Calculated properties

Ca4H3F5 (space group Pm, monoclinic)
functional: SCAN
remark: doubtful: it includes the strain energy of another functional's geometry
mixing energy relative to CaF2 and CaH2 in the Pnma structure: 19.80 meV per atom

Ca2H3F (space group Pmc21)
functional: DFT-r2SCAN
mixing energy relative to CaF2 and CaH2 in the Pnma structure: 14.74 meV per atom